formula, system, functional, remark, "Et − Ev (+2/+1), a-In3GaZn2O8 [eV]", "Et − Ev (+1/0), a-In3GaZn2O8 [eV]"
near-interfacial V_O defect (neighbor substitution: 2 Hf → 2 La) in the all-amorphous HfO2/In3GaZn2O8 heterostructure, distance from interface 1 into the amorphous HfO2: 0.1 Å, HISS, one site in one model; a metastable level in HSE06; the same calculation in HSE06 missed its lab check, 1.79, 1.09